Simulation summary

formula  symmetry  system  functional  remark  result
bulk BP (F-43m) in which 1.56% of the phosphorus sites are occupied by silicon (impurity density 6.7×10²⁰ cm⁻³)  -  periodically doped with neutral impurities, r2SCAN cell parameters from before doping, excluding SOC  HSE06 on r2SCAN geometries  this method missed its lab check  optical effective mass of the holes 0.413 m_e; unscreened plasma energy 1.49 eV
bare Ru(0001) surface  -  band of the N-H stretch of NH bonded to three Ru (one mode per cell) at the reacting site after the step NH2* → NH* + H* (earlier: NH2 is adsorbed alone), cell covering 1.0 square nanometres  DFT-PBEsol  such values missed their lab check in r2SCAN+rVV10; the product may have lower forms  harmonic wavenumber 3367 cm-1
amorphous In-Zn-O with In:Zn = 2:1  -  In atom (bonded to 5 O; to 6 O without the defect; 3.78 Å from the defect) at an O vacancy holding one H (charge +1; as H on metal; the missing O was bonded to 3 In and 1 Zn; nearest metals In at 2.1 Å, Zn at 2.4 Å, In at 2.6 Å, In at 2.7 Å and In at 3.0 Å)  DFT-r2SCAN  such values missed their lab check, which had only other elements; a learned potential made the glass; includes a lasting rearrangement of the glass  quadrupole coupling C_Q of ¹¹⁵In 266 MHz; field-gradient asymmetry η 0.41
reaction Al(CH3CH(CH2)CH3)(EtCp)* → Al(EtCp)* + CH3CH(CH2)CH3* on Al-terminated RuAl(100)  -  -  RPBE//rev-vdW-DF2  -  activation barrier from the adsorbed reactant 0.46 eV
bixbyite In2O3  Ia-3  Mg on In's site next to Zn on In's site, charge -1, spin 1/2, on the In site with 6 O at a mean 2.18 Å and the In site with 6 O at a mean 2.19 Å, about C1 symmetry, nucleus: O with 2 In at 2.17 to 2.26 Å and 1 Mg at 2.18 Å, with the most spin  DFT-HSE06  this charge is never the stable one  principal ¹⁷O hyperfine value (smallest in size) 78.3 MHz; principal ¹⁷O hyperfine value (middle in size) 80.1 MHz; principal ¹⁷O hyperfine value (largest in size) -300 MHz; core-polarization part of the isotropic ¹⁷O hyperfine coupling 109 MHz
the aqueous cleavage of the Si-Ge bond of Si(GeH3)2(OH)-GeH3 (a cluster model of SiGe) by F⁻ with NH4⁺  -  3 further explicit waters, etchant at 1 mol/L, its parts already together, associative path  ωB97M-V/SMD//B3LYP-D4  this method missed its lab check; the vibrations don't confirm a saddle  electronic energy of the first transition state relative to the separated reactants (Si-F forms) -25.8 kJ/mol
tetragonal (P42/nmc) ZrO2 with Ca on 6.25% of the cation sites and compensating vacancies on 3.12% of the O sites  -  clamped to the polar phase's (111) plane at 0% biaxial strain, in its own lowest orientation, one quasi-random Zr30Ca2O62 cell  r2SCAN+rVV10  this method missed its lab check; the polar phase is strongly distorted  energy relative to the polar Pca21 film -17.1 meV per formula unit
monoclinic (P21/c) ZrO2 with Ge on 3.12% of the cation sites and Ce on 3.12% of the cation sites  -  stress-free, one quasi-random Zr30GeCeO64 cell  HSE06 on r2SCAN+rVV10 geometries  not checked against measurements  calculated band gap (counting any defect levels) 4.1 eV
H interstitial defect near the Al2O3–Al0.25Ga0.75N(0001) interface  -  Ga-face (0001) Al0.25Ga0.75N against a-Al2O3, interface 1, 4.8 Å into the amorphous side, neighbours 1 O (charge +1) or 1 Al (charge -1)  DFT-r2SCAN  one site in one model; the same calculation in HSE06 missed its lab check  transition level above valence band of Al0.25Ga0.75N (+1/-1) 2.64 eV
amorphous In-Ga-O with In:Ga = 1:1  -  In atom (with a share of the trapped electrons; neighbours O at 2.12 and 2.22 Å; nearest metal Ga at 3.09 Å; 2.48 Å from the defect) at an O vacancy holding one H (charge -1; as H on metal; the missing O was bonded to 2 In and 1 Ga; nearest metals Ga at 1.9 Å, In at 2.3 Å, In at 2.5 Å, In at 3.6 Å and Ga at 3.7 Å)  DFT-r2SCAN  such values missed their lab check, which had only other elements; a learned potential made the glass; it may ionize in a larger cell; metals trap two of the electrons, and in HSE06 such forms are almost never as stable as charge +1; the sign means little, as η is near 1  quadrupole coupling C_Q of ¹¹⁵In 365 MHz; field-gradient asymmetry η 0.85
aqueous-phase rupture of the Si–O linkage by H3PO4 in gallium silicate modeled as the cluster SiF3-OGa(OH)2(H2O)  -  3 additional explicit water molecules, 1 M etchant, associative mechanism  r2SCAN-D4/SMD//B3LYP-D4  this method missed its lab check; includes the metal's uptake of water; the metal may hold too few waters; forms with a further bridge, which can be much lower, were left out  Gibbs energy of the reactant complex relative to the separated reactants (25 °C) -35.6 kJ/mol; Gibbs energy of the first transition state relative to the separated reactants (Si-O forms, 25 °C) -2.6 kJ/mol; Gibbs energy of the first intermediate relative to the separated reactants (adduct, 25 °C) -21.9 kJ/mol; Gibbs energy of the second transition state relative to the separated reactants (2 H transfers, 25 °C) -7.4 kJ/mol; Gibbs energy of the second intermediate relative to the separated reactants (adduct, 25 °C) -17.3 kJ/mol; Gibbs energy of the third transition state relative to the separated reactants (Si-O forms, 25 °C) 0.3 kJ/mol
(0001) face of wurtzite-structure ZnO after hydroxylation, carrying 5.6 OH bridges per nm²  -  O atom (in C2H7O3Sn; bonded to C and Sn, and to Zn of the surface) of the adsorbed product of the step O-Sn(OMe)3* + H2O → O-Sn(OH)(OMe)2* + MeOH (earlier: Sn(OMe)4 monomer binds at O-H and loses OMe as MeOH), coverage = 0.92/nm2  PBEsol ΔSCF on r2SCAN+rVV10 geometries  not checked against measurements; the slab has an unscreened polarization field; the product may have lower forms  core-level O 1s binding-energy shift (relative to O bonded to C and Sn in gaseous Sn(OMe)4) -2.52 eV
transition state of the gas-phase ligand exchange MoO2(acac)2 + SiH3N(CH3)2 → MoO2(N(CH3)2)(acac) + SiH3OC(CH3)(CHC(CH3)(O))  -  singlet path, step 2 of 2; acac: acetylacetonate  ωB97X-D3(BJ)  -  magnitude of the imaginary frequency 108 cm-1; total Hirshfeld charge on the first reactant's atoms 0.04 e
monoclinic ZrO2  -  N–Ti defect pair (N_O–Ti_Zr), charge +2, spin 1/2, on the O site with 3 Zr at a mean 2.09 Å, about C1 symmetry, nucleus: N with 1 O at 1.36 Å, 1 Ti at 2.02 Å and 1 Zr at 2.37 Å, part of the defect and with the most spin  r2SCAN on HSE06 geometries  in a test radical the isotropic part was over 25% off the all-electron value  isotropic ¹⁴N hyperfine coupling a 57.2 MHz; axial ¹⁴N hyperfine coupling b (A∥ = a + 2b) 40.4 MHz
aqueous Si–N hydrolysis of the SiF3-NHSiH3 cluster model of SiN_x with water as the attacking species  -  2 additional explicit water molecules, pure water, associative mechanism  DLPNO-CCSD(T)/CBS//B3LYP-D4 plus ωB97M-V/SMD solvation  this method missed its lab check; no saddle was found, so a constrained structure stands in for it  Gibbs energy of the fifth transition state relative to the separated reactants (Si-N breaks, 25 °C) -1.6 kJ/mol
clean GaP(110)  -  reaction PH2C(CH3)3(g) → PHC(CH3)3* + H* (dissociative adsorption; PHC(CH3)3 goes to the Ga atom and H to the P atom) at two bonded surface atoms (bare Ga and bare P), 1.25 nm² cell  transition-state theory on HSE06-D3(BJ)//r2SCAN+rVV10  r2SCAN+rVV10 missed its lab check on barriers  log10 of the rate constant of crossing the barrier in s⁻¹ (from the adsorbed state, 400 °C) 3.2; log10 of the rate constant of crossing the barrier in s⁻¹ (from the adsorbed state, 550 °C) 5.0; log10 of the rate constant of crossing the barrier in s⁻¹ (from the adsorbed state, 700 °C) 6.3